DFT results

Q: What does BEEF-vdW give for tetragonal Hf<sub>5</sub>TaAg<sub>2</sub> (P-4m2) (remark: doubtful: it includes the strain energy of another functional's geometry)?
A: The alloy formation enthalpy from the Pm-3n parent compounds Ta<sub>3</sub>Ag and Hf<sub>3</sub>Ag is -5.725 meV atom⁻¹.